4H-SiC, La_C defect, 4H, C(h) site, q = +3, La off-center, no phonon–carrier scattering, defect density 1e20 cm⁻³, orientational average / PBEsol (partly with r2SCAN force constants) + T-matrix and Boltzmann transport (remark: the same calculation in r2SCAN missed its lab check on dopants that give free carriers; the defect's scattering is probably a little low; from a small supercell, whose images affect the defect strongly) / phonon thermal conductivity at 300 K with defect-induced force-constant changes but no mass difference: 140 W/(m·K)
β-Ga2O3 (space group C2/m), interstitial Fe, charge +3, 5 unpaired electrons, no free-carrier scattering, 1e20 defects/cm³, axes b < c < a / PBEsol (partly with r2SCAN force constants) + T-matrix and Boltzmann transport (remark: the same calculation in r2SCAN missed its lab check on dopants that give free carriers; the defect's scattering is probably a little low; leaves out scattering by the defect's spin or reorientation; rough, as a distortion around the defect is nearly unstable) / κph (∥ a, 300 K): 8.47 W/(m·K) / phonon thermal conductivity in the b direction at 300 K: 13.0 W/(m·K) / lattice thermal conductivity κL along c* at 300 K: 11.0 W/(m·K)